Calculated properties

Task: estimate the r²SCAN+rVV10 result for a 5-atom Au cluster on α-cristobalite SiO2(101) with 2.4 OSiMe3 and 2.4 OH per nm² (lowest heaped or upright form) (remark: may include a change of the surface itself; an atom lies within the surface).
Answer: shortest Au-Au distance within the cluster 2.54 Å, shortest distance to a surface H atom 2.13 Å, net Bader charge on the cluster -0.07 e, net Hirshfeld spin moment on the cluster 0.9 μB and adhesion energy against the free cluster frozen in this shape (positive if bound) 2.51 eV

Q: What does r²SCAN+rVV10 give for a 3-atom Au nanocluster on a single-layer 1T-SnS2 nanosheet (most favorable stacked or standing-up configuration)?
A: The shortest Au-Au distance within the cluster is 2.56 Å, the shortest distance to a surface S atom is 2.32 Å, the net Bader charge on the cluster is 0.28 e, the net Hirshfeld spin moment on the cluster is 0.0 μB and the adhesion energy against the free cluster frozen in this shape (positive if bound) is 3.13 eV.